Q: What does MS-PBEl give for monoclinic VMoSi3Ge (No. 8) (remark: doubtful: it includes the strain energy of another functional's geometry)?
A: The E_mix (ref. VMoSi4 and VMoGe4, both C2/m) is 16.08 meV atom⁻¹.